DFT results

crystal, symmetry, system, expt., theory, result
cesium potassium iron oxide (CsK₂FeO₄), "Fmm2, #42", -, -, r2SCAN+U, enthalpy of formation -1.5 eV per atom
yttrium iron germanide (YFe₄Ge₂), "Pnnm, #58", "double counting: fixed, kelvin: 600", -, "PBEsol+DMFT at 600 K with a fixed double counting, paramagnetic", DMFT-calculated electronic gap of the paramagnet 0.0 eV; DMFT mass enhancement 3.6; Sommerfeld constant per formula unit calculated within DMFT 128.7 mJ/(mol K²); maximum single-axis long-lived local moment of the paramagnetic phase from DMFT 1.7 Bohr magnetons; largest DMFT instantaneous local moment m_inst along the spin quantisation axis 2.30 Bohr magnetons
cesium scandium sulfide (CsScS₂), "C2/c, #15", -, -, HSE06, computed bandgap energy 3.6 eV
barium fluoride (BaF₂), "P2₁/m, #11", -, "BaF2 (fluorite type, Fm-3m): formation enthalpy = -287 kcal/mol (298 K)", HSE06, enthalpy of formation -4.0 eV per atom